DFT results

When a BaRu₂Ge₂(010) slab (space group Fddd, no. 70) (7.9 Å thick film) is calculated with r2SCAN meta-GGA, the surface energy per unit area is 1.6 J/m².
When the (010) surface of InGa3N3As (space group Cm) (8.7 Å film) is calculated with optB88-vdW (remark: doubtful: it includes the strain energy of another functional's geometry), the surface energy per unit area is 0.6 J/m².
When the (110) surface of GaAlNP (space group Pmc21) (12.1 Å film) is calculated with r²SCAN+D3(BJ)-ATM, the surface energy per unit area is 0.9 J/m².
When a CrRh₂(010) slab (space group Cmcm, no. 63) (13.7 Å thick film) is calculated with HSE06 hybrid DFT (remark: doubtful: it includes the strain energy of another functional's geometry), the surface energy per unit area is 3.1 J/m².
We ran MACE-MPA-0 (machine-learned potential) on the (100) surface of HfTiCu3 (space group P4/nmm) (9.5 Å film) and found that its surface energy per unit area is 1.9 J/m².
We ran DFT-LDA on an ordered Zr₀.₂₅Ti₀.₇₅N(100) slab (space group I4/mmm, no. 139) (6.5 Å thick film) (remark: doubtful: it includes the strain energy of another functional's geometry) and found that its surface energy per unit area is 1.7 J/m².
We ran r²SCAN+rVV10 on a Tl₂MnSiSe₄(100) slab (space group I-42m, no. 121) (7.9 Å thick film) (remark: not the ground state; doubtful: it includes the strain energy of another functional's geometry) and found that its surface energy per unit area is 0.3 J/m².
We ran r2SCAN meta-GGA on a SrAgAl₂Si(010) slab (space group Imm2, no. 44) (4.4 Å thick film) and found that its surface energy per unit area is 0.9 J/m².